Computed values

r2SCAN on HSE06 geometries run on wurtzite AlN (space group P6₃mc), Pt_{Al} defect, charge 0, spin 3/2, about C3v symmetry, nucleus: N with 4 Al at 1.88 to 1.90 Å, 4.8 Å from the atom with the most spin, mean of 9 alike (remark: in a test radical the isotropic part was over 25% off the all-electron value) finished: isotropic ¹⁴N hyperfine coupling a = 0.91 MHz, axial ¹⁴N hyperfine coupling b (A∥ = a + 2b) = 0.28 MHz
DD-PBE0 on HSE06 geometries run on alpha-GaN, Pt_{Ga} defect, charge -1, spin 1, about C3v symmetry, nucleus: N with 4 Ga at 1.93 to 1.96 Å, 4.96 Å from the atom with the most spin, mean of 6 alike finished: isotropic ¹⁴N hyperfine coupling a = 2.04 MHz, axial ¹⁴N hyperfine coupling b (A∥ = a + 2b) = 0.27 MHz, quadrupole coupling eQVzz/h of ¹⁴N = -0.15 MHz, net spin on the atom (in its Voronoi cell) = 0.010 electrons
HSE06 hybrid DFT run on zinc blende BN, zinc dopant on a boron site, charge 0, spin 1/2, about C3v symmetry, nucleus: N with 4 B at 1.55 to 1.57 Å, 5.36 Å from the atom with the most spin, mean of 3 alike finished: isotropic ¹⁴N hyperfine coupling a = 1.29 MHz, axial ¹⁴N hyperfine coupling b (A∥ = a + 2b) = 0.81 MHz, quadrupole coupling eQVzz/h of ¹⁴N = -0.28 MHz, field-gradient asymmetry η = 0.06, net spin on the atom (in its Voronoi cell) = 0.012 electrons, net s spin on the atom (in its PAW sphere) = 0.001 electrons
HSE06 hybrid DFT run on sinoite (N₂OSi₂), vanadium-for-Si substitution, charge -2, spin 3/2, about C1 symmetry, nucleus: N with 2 Si at 1.65 Å and 1 V at 2.05 Å, 2.05 Å from the atom with the most spin finished: isotropic ¹⁴N hyperfine coupling a = -3.23 MHz, axial ¹⁴N hyperfine coupling b (A∥ = a + 2b) = 0.29 MHz, quadrupole coupling eQVzz/h of ¹⁴N = 1.28 MHz, field-gradient asymmetry η = 0.71, net spin on the atom (in its Voronoi cell) = 0.057 electrons, net s spin on the atom (in its PAW sphere) = -0.003 electrons
r2SCAN on HSE06 geometries run on beta-N₄Si₃, Rhᵢ defect, charge +1, spin 1, about S6 symmetry, nucleus: N with 3 Si at 1.76 Å and 1 Rh at 2.46 Å, 2.46 Å from the atom with the most spin, mean of 6 alike (remark: in a test radical the isotropic part was over 25% off the all-electron value) finished: isotropic ¹⁴N hyperfine coupling a = 7.95 MHz, axial ¹⁴N hyperfine coupling b (A∥ = a + 2b) = 1.99 MHz